Computed values

According to r2SCAN+rVV10 on r2SCAN geometries, the recoil ejection of SiCl from the surface of 2×1 reconstructed (100) face of silicon with one OH and one hydrogen per dimer in a same-side arrangement along the row, after 3.4 OH groups per square nanometer are swapped for chlorine (kick along the outward normal to the group SiCl as a whole, which has 3 Si-Si bonds to the surface and whose Si lies 1.95 Å below the highest atom, 1.18 nm² cell at 0 K) (remark: the same calculation in r2SCAN missed its lab check on differences between elements' cohesive energies) has a rigid separation energy of neutral SiCl from the surface (no atoms relaxed) of 6.53 eV.